CsZrO₄B in P-62m, no. 189 / DFT (r2SCAN) / volume: 15.0 Å³/atom
AlTc₃Sc₂ in P6₃/mmc, no. 194 / DFT (r2SCAN) / density: 6.76 g/cm³ / cohesive energy: 5.52 eV/atom / states at Fermi level: 0.63 per eV per atom
LuTeI in P3m1, no. 156 / r²SCAN+rVV10 / volume: 35.9 Å³/atom
Sn₂Al₃Zn₃Li₁₂ in R3m, no. 160 / DFT (r2SCAN) / width of the clear window above the lowest plasmon: 0.00 eV / chroma C*: 18 / lightness L*: 65 / redness a*: 11 / yellowness b*: -15 / least plasma energy over polarisations: 4.57 eV
Pd₂ScSi₂ in I4/mmm, no. 139 / DFT (r2SCAN) / volume: 16.0 Å³/atom
Li2HfN2 in P-3m1 / hybrid DFT (HSE06) / computed least direct gap: 3.83 eV
Y₂LaSi in P-3m1, no. 164 / DFT (r2SCAN) / energy of formation: -0.26 eV/atom
TiLi₂O₃ in Imm2, no. 44 / G₀W₀@r²SCAN / computed excess of the least direct gap over the band gap by G0W0, before the exciton: 0.13 eV
Al₇Li₂Si₃As₄ in I-4m2, no. 119 / DFT (r2SCAN) / net moment: 0.00 μB/atom
LuHgSeI in Cmcm / r²SCAN+D4 (remark: or more) / electron mass in the heaviest direction: 50 mₑ / hole mass in the heaviest direction: 50 mₑ
Co₃Y₃Si₇ in Amm2, no. 38 / DFT (r2SCAN) / density: 5.16 g/cm³ / energy above competing phases: 6 meV/atom / cohesive energy: 5.25 eV/atom / states at Fermi level: 0.43 per eV per atom
PaH₂ in R-3m, no. 166 / DFT (r2SCAN) / volume: 12.4 Å³/atom
K₃AsO₃ in P2₁3, no. 198 / DFT (r2SCAN) / energy of formation: -1.72 eV/atom
Cs2Ni3S4 in Fmmm / r²SCAN+rVV10 / net moment: 0.00 μB/atom
Bi₂BrCl in Cm, no. 8 / optB86b-vdW / net moment: 0.00 μB/atom
Cd₄Pd₂MgCa₃ in P4/mbm, no. 127 / DFT (r2SCAN) / density: 5.82 g/cm³ / energy above competing phases: 11 meV/atom / cohesive energy: 2.55 eV/atom / states at Fermi level: 0.50 per eV per atom